Simulation summary

r2SCAN+rVV10 predicts that the band of the O-H stretch of hydrogen-bonded OH bonded to Si (one mode per cell) at the reacting site before the step O-Hf(C5H5)2Cl* + H2O → O-Hf(C5H5)2(OH)* + HCl (earlier: HfCp2Cl2 binds at O-H and loses Cl as HCl) on Q³ α-cristobalite SiO$_2$(101) surface (4.9 SiOH nm⁻²) (cell area 1.6 nm²) (remark: such values missed their lab check in r2SCAN+rVV10; rough for a hydrogen-bonded group) has a fundamental frequency in the Morse oscillator model of 3330 1/cm.
r2SCAN+rVV10 predicts that the band of the symmetric N-H stretch of weakly hydrogen-bonded NH2 bonded to Si (7 modes per cell) at the reacting site before the step N-H* + HfI4 → N-HfI3* + HI on β-Si$_3$N$_4$(0001) with 6.0 NH$_2$/nm² and 6.0 NH/nm² (cell area 1.5 nm²) (remark: such values missed their lab check in r2SCAN+rVV10; rough for a hydrogen-bonded group) has a fundamental frequency in the Morse oscillator model of 3340 1/cm.